Calculated properties

Within r²SCAN, Mo$_2$Ti$_2$C$_3$ (C2/m) is found to have a mean distance from the Mo site to its 4 nearest neighbours of 2.113 Å.